Computed values

r²SCAN+rVV10 gives BiMoSbSe5 in P-1 a computed Eg of 0.6 eV.
an optimally tuned hybrid with spin-orbit coupling predicts that SnMgYLuO6 in R3, No. 146 has a computed Eg of 6.2 eV.